Calculated properties

Task: estimate the PBE result for the (001) facet of naquite (iron monosilicide) (6.7 Å film) (remark: doubtful).
Answer: surface energy 2.41 J/m²

Q: What does PBE give for the (001) surface of Ni3Al4 in C2/m (9.1 Å film)?
A: The surface energy is 1.40 J/m².

Task: estimate the PET-MAD-S 1.6 (machine-learned potential) result for the (010) facet of PtIrSi$_2$ in P2$_1$/m, #11 (7.1 Å film).
Answer: surface energy 1.90 J/m²

Task: estimate the LDA result for the (10$\bar{1}$0) facet of zincite (zinc(II) oxide) (5.6 Å film) (remark: doubtful: it includes the strain energy of another functional's geometry).
Answer: surface energy 1.02 J/m²